DFT results

## CsRbV₂N₄ [F4̄3m]
MACE-MPA-0 (machine-learned potential) results
remark: doubtful: the cell and its end members may not have kept one structure
energy of mixing from RbVN2 and CsVN2 in the I-42d structure: 5.250 meV/atom

## RbNaMgO2, (001) film, about 9 Å thick (on the ordered crystal's own axes), with Cs for the outermost Rb
LDA results
ionization energy: 3.22 eV